Calculated properties

* gaseous Ir(MeCp)2⁻, singlet, anion of: bis(methylcyclopentadienyl)iridium: ωB97X-D3(BJ) Hirshfeld charge on the Ir atom 0.09 e, least positive Hirshfeld charge on one methylcyclopentadienyl ligand -0.66 e, most positive Hirshfeld charge on one methylcyclopentadienyl ligand -0.43 e
* SiH4 on a clean germanium (100) surface, p(2×2) reconstruction with asymmetric (buckled) dimers, coverage 0.78 per nm², intact: rev-vdW-DF2//r2SCAN+rVV10 (remark: the same calculation in r2SCAN+rVV10 missed its lab check) adsorption energy (negative if bound) -0.28 eV
* amorphous Al2O3 surface bearing 7.2 OH groups per nm², reaction O-H* + TiCl4 → O-TiCl3* + HCl, 1.11 nm² cell, gas at 10 Pa: transition-state theory on rev-vdW-DF2//r2SCAN+rVV10 (remark: this method missed its lab check on sticking probabilities; one patch of a glass that a learned potential made; other bonds change too; the slab has a lower form; with estimated vibrations) log10 of the net rate per site in s⁻¹, ignoring competing reactions (150 °C) 4.3, log10 of the net rate per site in s⁻¹, ignoring competing reactions (250 °C) 4.1, log10 of the net rate per site in s⁻¹, ignoring competing reactions (350 °C) 3.5, log10 of the net rate per site in s⁻¹, ignoring competing reactions (450 °C) 2.9
* H-free a-SiO_xC_y with 9 at.% C (cell composition Si42C10O64), reaction Si-C + H2 → Si-H + H-C of one molecule with one Si-C bond, at one 1.89 Å bond picked as typical, with the attacked Si bonded to 2 O and 2 C, and the leaving C to 4 Si at angles of 84°, 103° and 112° to the bond, in the product: r2SCAN+rVV10 (remark: the glass is a bond-switching model) distance from the attacked Si to the leaving C 2.87 Å, distance from the attacked Si to the molecule's attacking H 1.46 Å, distance from the molecule's attacking H to the transferred H 3.34 Å, distance from the leaving C to the transferred H 1.11 Å